Simulation summary

At the r2SCAN level, GeNb2O7 [C2] shows a formation energy of -2.52 eV/atom.
According to r2SCAN+U, FeAuO3 [Pnma] has a formation energy of -0.88 eV/atom.